First-principles data

1. tetragonal ordered Ge0.875Si0.125 in P-4m2: PBEsol ΔE_f 0.01 eV/atom
2. tetragonal Ca3AsClBr2 in P4/mmm: RPA@r2SCAN ΔE_f -2.13 eV/atom
3. orthorhombic In7P3As3Sb in Imm2: PBEsol ΔE_f -0.16 eV/atom
4. cubic FeCaSrRaS6 in F-43m, spins ferromagnetic: r²SCAN (remark: doubtful: it includes the strain energy of another functional's geometry) ΔE_f -1.27 eV/atom
5. tetragonal Pt6TiY in P4/mmm: PBEsol ΔE_f -0.95 eV/atom
6. monoclinic Re2W6Cr3 in C2/m: HSE06 ΔE_f 0.37 eV/atom
7. tetragonal TiHfCa3O7 in I4mm: WC (remark: doubtful: it includes the strain energy of another functional's geometry) ΔE_f -3.20 eV/atom
8. orthorhombic Ni2PtCoSi5 in Imm2: N12 ΔE_f -0.48 eV/atom
9. trigonal GaTi3Zr3Hf in P3m1: SOGGA ΔE_f -0.08 eV/atom
10. orthorhombic InB3N2As2 in Pmm2: PET-MAD-S 1.6+D3(BJ) (machine-learned potential) ΔE_f 0.25 eV/atom
11. monoclinic Ni5Si in C2/m: RPA@PBEsol (remark: doubtful: it includes the strain energy of another functional's geometry) ΔE_f -0.24 eV/atom
12. trigonal ordered Ba0.5Sr0.5SeO4 in P-3m1: LDA ΔE_f -1.89 eV/atom